{"compound": "AlB4N5", "space_group": "I-4m2, no. 119", "system": "-2.25% biaxial strain in the (001) plane, other dimensions held", "method": "DFT-HSE06", "computed direct band gap [eV]": 5.344}
{"compound": "Ti4C2SbTe", "space_group": "P-6m2", "system": "on the lattice of Hf4C2SbTe", "method": "DFT-HSE06", "computed VBM–CBM gap [eV]": 0.00}